DFT results

Ca2Pb3Si3 in P-4m2 was studied in PET-MAD-S 1.6 (machine-learned potential), where its wavenumber of the lowest-lying optical phonon at the Brillouin zone centre (negative if imaginary) equals -143.2 cm^-1.
Within LDA, CuAl2-type Pb2Au is found to have a density of 13.78 g/cm3, a mean nearest-neighbor separation of 2.981 Å, a lattice parameter a of 7.246 Å, a lattice parameter c of 5.614 Å and an average distance from the Pb site to its 15 nearest neighbors of 3.481 Å. Experimentally, it has a = 7.325, c = 5.655 Å (CuAl2 type).
Within PBE, α-Ti in P63/mmc is found to have a density of states within about 0.2 eV of the Fermi energy of 1.102 states/eV per atom and a mean Fermi speed of 2.706 10⁵ m/s.
Zr2TiPdSi4 in No. 6 (-3.6% biaxial strain in the (001) plane, other dimensions held) was studied in PBE, where its density of states within about 0.2 eV of the Fermi energy equals 0.574 states/eV per atom, its strain-induced change in total energy equals 47.00 meV/atom and its ⟨σ_∥⟩ (tension positive) equals -13.15 GPa.